Calculated properties

Compound & Space group & Method & Remark & Formation energy per atom [eV per atom] & experimental value \\
\hline
NbTa$_{2}$TiO$_{8}$ & No. 65 & r2SCAN meta-GGA & - & -2.93 & - \\
SnHgSe2 & Cm & r²SCAN+D3(BJ) & doubtful: it includes the strain energy of another functional's geometry & -0.32 & - \\
CrFePtNi & Pmm2 & DFT-LDA & doubtful: it includes the strain energy of another functional's geometry & -0.08 & - \\
Ni$_{4}$B$_{3}$ & No. 15 & DFT (PBE) & doubtful: it includes the strain energy of another functional's geometry & -0.25 & Ni4B3 (orthorhombic, Pnma): formation enthalpy = -179.1 kJ/mol (298 K) \\
CdNi3O4 & Pm-3m & revPBE & - & -0.57 & - \\
fluorite iridium oxide & No. 225 & LAK & doubtful: it includes the strain energy of another functional's geometry & -0.60 & IrO2 (tetragonal, P42/mnm): formation enthalpy = -249.4 kJ/mol (298 K) \\
palladium(II) selenide & No. 194 & SCAN & doubtful: it includes the strain energy of another functional's geometry & -0.28 & - \\
WMoSSe$_{3}$ & No. 156 & DFT (PBE) & doubtful: it includes the strain energy of another functional's geometry & -0.66 & - \\
FeCoNi2B4 & Pmm2 & DFT (PBE) & - & -0.31 & - \\
GaVC2 & P63mc & PET-OMAD-S (machine-learned potential) & - & 0.41 & - \\
Pb2ZrTiO6 & R3m & r²SCAN+rVV10 & doubtful: it includes the strain energy of another functional's geometry & -2.74 & - \\
Pt$_{2}$SnMoS$_{8}$ & No. 12 & PET-OMat-S (machine-learned potential) & - & -0.36 & - \\